Computed values

At the DFT (r2SCAN) level, the (10-10) face of Zr2Nb6Fe11 [P-6m2] shows a surface energy σ of 2.5 J m-2.

At the DFT (r2SCAN) level, the (122) face of Nb3CrMn2AlSi2 [Amm2] shows a surface energy σ of 2.2 J m-2.

According to DFT (r2SCAN), the (10-14) face of CaC2 (calcium dicarbide) [R-3m] has a surface energy σ of 0.2 J m-2.

At the DFT (r2SCAN) level, the (11-20) surface of Zn3AuInO5 [P3m1] shows a surface energy σ of 1.1 J m-2.